1. HfSrO3 (Cmcm), Er_Sr (8-fold site), 1 in 8: PBEsol a 8.065 angstrom, cell length b 8.160 angstrom, c-axis lattice parameter 8.167 angstrom
2. L21 AlCo2Mn, Bi_Mn, 1 in 8: r2SCAN a 5.731 angstrom, average bond length at the dopant site (8 nearest neighbors) 2.544 angstrom, volumetric strain based on volume per atom 3.777 %
3. Al2VNb (P4/mmm): r2SCAN a 3.866 angstrom, c-axis lattice parameter 4.120 angstrom
4. LaTaSi3, (11-20) film, about 9 Å thick (on the ordered crystal's own axes): PBEsol a 5.719 angstrom, cell length b 10.70 angstrom, average distance from each atom to its closest neighbor 2.553 angstrom, thickness t measured between outermost atomic centres 8.597 angstrom